First-principles data

CaRhCu$_4$ in F$\bar{4}$3m by HSE06 hybrid DFT -> density of states within about 0.4 eV of the Fermi level 0.295 states/eV per atom
Au$_5$Ag$_5$Al$_2$ in C2/m by SCAN+rVV10 -> density of states within about 0.4 eV of the Fermi level 0.275 states/eV per atom
Zr$_4$CN$_3$ in P$\bar{1}$ by DFT-LDA -> density of states within about 0.4 eV of the Fermi level 0.293 states/eV per atom
Ti$_2$Ru$_3$IrAl$_2$ in P4/mmm by N12 -> density of states within about 0.4 eV of the Fermi level 0.352 states/eV per atom
B2 CoSi by AM05 -> density of states within about 0.4 eV of the Fermi level 0.735 states/eV per atom, spin polarisation near the Fermi level -28.22 %, largest spin moment on one atom 0.432 μB
Pt2Ni2Cu2Al9 in P3m1, neutral Ni interstitial, 45-atom cell by HSE06 hybrid DFT -> density of states within about 0.4 eV of the Fermi level 0.165 states/eV per atom
BaCaFe$_2$O$_6$ in P4/mmm, Cd substitutional on Ca ($\mathrm{Cd_{Ca}}$), substituted fraction x = 1/4 by r2SCAN meta-GGA -> density of states within about 0.4 eV of the Fermi level 0.171 states/eV per atom, spin polarisation near the Fermi level 18.32 %, net spin moment of the cell 31.56 μB, largest spin moment on one atom 3.277 μB
Ti$_2$TaNbC$_4$ in R$\bar{3}$m, neutral Ta vacancy ($\mathrm{V_{Ta}}$), calculated in a cell of 32 atoms by r2SCAN meta-GGA -> density of states within about 0.4 eV of the Fermi level 0.248 states/eV per atom
Mg$_4$ScSe$_5$ in I4/mmm, Cd substitutional on Mg ($\mathrm{Cd_{Mg}}$) (site 2 of 2), substituted fraction x = 1/20 by N12-SX -> density of states within about 0.4 eV of the Fermi level 0.185 states/eV per atom
Pd$_7$SnSb$_2$ in Fmmm, Cd substitutional on Sb ($\mathrm{Cd_{Sb}}$), substituted fraction x = 1/6 by r2SCAN meta-GGA -> density of states within about 0.4 eV of the Fermi level 0.323 states/eV per atom
Ga3Al3N5As in P3m1, neutral F interstitial, 48-atom cell by DFT (PBEsol) -> density of states within about 0.4 eV of the Fermi level 0.111 states/eV per atom
Sc$_5$O$_2$ in P$\bar{1}$, neutral O vacancy ($\mathrm{V_{O}}$), calculated in a cell of 28 atoms by HISS -> density of states within about 0.4 eV of the Fermi level 0.694 states/eV per atom
Ag$_2$MoBr$_6$, neutral Ag on the Mo site ($\mathrm{Ag_{Mo}}$) in a sheet, calculated in a cell of 36 atoms by DFT (PBEsol) -> density of states within about 0.4 eV of the Fermi level 0.657 states/eV per atom, spin polarisation near the Fermi level 42.43 %, net spin moment of the cell 3.013 μB, largest spin moment on one atom 1.460 μB
Hf$_2$Zr$_{16}$Zn$_3$N$_3$ in P$\bar{1}$, widely separated impurity pair by HSEsol -> density of states within about 0.4 eV of the Fermi level 0.604 states/eV per atom
K$_4$PtP$_2$ in R$\bar{3}$m, Sr substitutional on K ($\mathrm{Sr_{K}}$) (6-fold site), substituted fraction x = 1/16 by AM05 (remark: doubtful: a missing or small moment may come from starting with too little spin, or none) -> density of states within about 0.4 eV of the Fermi level 0.636 states/eV per atom
EuRhAl4Si2 in P4/mmm by HSE06 hybrid DFT -> density of states within about 0.4 eV of the Fermi level 0.196 states/eV per atom, spin polarisation near the Fermi level 5.82 %, largest spin moment on one atom 6.918 μB